Calculated properties

compound & functional & remark & result \\
\hline
the reaction CH3C(CH)CHC(CH3)CH2O* + O* → CH3C(C)CHC(CH3)CH2O* + OH* on Ru(0001) & harmonic transition-state theory on r²SCAN+rVV10//rev-vdW-DF2 & the same calculation in rev-vdW-DF2 missed its lab check on barriers & log10 of the forward rate constant in site⁻¹ s⁻¹ at 200 °C and unit coverages -2.2; log10 of the forward rate constant in site⁻¹ s⁻¹ at 300 °C and unit coverages 0.6; log10 of the forward rate constant in site⁻¹ s⁻¹ at 400 °C and unit coverages 2.5; 300 °C reverse rate constant per site at unit coverages, log10(k/s⁻¹) 3.4 \\
elementary step MoOCl2* + * → MoCl2* + O* on Mo(111) & harmonic transition-state theory on RPBE//rev-vdW-DF2 & - & log10 k_fwd (s⁻¹) at 200 °C 9.6; log10 k_fwd (s⁻¹) at 300 °C 10.3; log10 k_fwd (s⁻¹) at 400 °C 10.7; 300 °C reverse rate constant per site at unit coverages, log10(k/s⁻¹) 10.6 \\